formula, system, functional, remark, result
a shorted capacitor of wurtzite Al0.67Sc0.33N (0001) between Ti-ended TiN(111) electrodes, "8 cation planes thick, ordered alloy with zigzag chains of the rarer cation, rock-salt TiN strained to fit the film, abrupt single-domain model, with 1/3 H added for each outermost cation at its top interface, polarized toward the top interface", r²SCAN+rVV10, not checked against measurements, bulk ⟨Δz⟩ (mean out-of-plane polar cation–anion offset) 0.50 Å
monoclinic HfO2, "tantalum-scandium pair (Ta(Hf)–Sc(Hf)), charge +1, spin 1/2, about C1 symmetry, nucleus: O with 3 Hf at 2.04 to 2.15 Å, 2.76 Å from the atom with the most spin", HSE, -, l = 1 component of the spin population in the atom's PAW sphere 0.047 electrons